Q: What does r²SCAN give for an AuBaSi(520) slab (#198)?
A: The electron work function is 3.08 eV.

Q: What does r²SCAN give for an Al2Mo3W3(10-14) slab (#155)?
A: The electron work function is 4.36 eV.

Q: What does r²SCAN give for the (011) surface of Mn3FeGe2 (Ibam)?
A: The electron work function is 4.46 eV.

Task: estimate the r²SCAN result for the (10-14) surface of Hf2OsC (R-3m).
Answer: electron work function 3.88 eV

Q: What does r²SCAN give for the (0001) surface of MnCo2Ni2Al5 (R-3m)?
A: The electron work function is 3.83 eV.

Task: estimate the r²SCAN result for a SnLa(001) slab (#63).
Answer: electron work function 3.09 eV

Q: What does r²SCAN give for a TcMo3V4(111) slab (#47)?
A: The electron work function is 4.05 eV.

Q: What does GGA-PBEsol give for the (001) surface of MoGeSb (P4/nmm)?
A: The electron work function is 4.68 eV.

Q: What does r²SCAN give for a Bi4GaTa13Cs(001) slab (#47)?
A: The electron work function is 1.14 eV.

Task: estimate the r²SCAN result for a Zr2Ge(112) slab (#140).
Answer: electron work function 3.46 eV

Q: What does r²SCAN give for a Hf6ON2(0001) slab (#162)?
A: The electron work function is 4.44 eV.

Q: What does r²SCAN give for the (107) surface of Re2Al (I4/mmm)?
A: The electron work function is 4.27 eV.

Q: What does r²SCAN give for the (110) surface of Ta5Mo2C5 (I4/mmm)?
A: The electron work function is 4.02 eV.

Task: estimate the r²SCAN result for the (102) surface of Mn5SiB2 (I4/mcm).
Answer: electron work function 4.37 eV

Task: estimate the r²SCAN result for a Co2MnSc(311) slab (#225).
Answer: electron work function 3.38 eV

Task: estimate the r²SCAN result for the (11-28) surface of TiBeP (P63/mmc).
Answer: electron work function 4.06 eV